First-principles data

compound, symmetry, method, ΔE_f [eV/atom]
triclinic C9H8O4, P-1, r2SCAN+rVV10, -0.3
Ba3Sr4In4, Immm, r2SCAN, -0.4